Calculated properties

| Formula | Space group | System | Functional | Mean atomic volume [A^3/atom] |
|---|---|---|---|---|
| Rb3Cl2Br | P-6m2 | +1.2% uniaxial strain along [0001] | GGA-PBE | 39.6 |